Calculated properties

bare Cu(111), reaction [C4H9S]* + AlCl3 → Cl* + [C4H9S]AlCl2 at a full inhibitor layer of butanethiol (bound by BuSH → C4H9S* + ½ H2; 6.1 per nm²), 1.48 nm² cell by r²SCAN+rVV10 → partial charge of the reacting Cu atom at the transition state from Bader analysis 0.11 e, partial charge of the reacting S atom at the transition state from Bader analysis -0.49 e, partial charge of the reacting Al atom at the transition state from Bader analysis 2.42 e, partial charge of the reacting Cl atom at the transition state from Bader analysis -0.77 e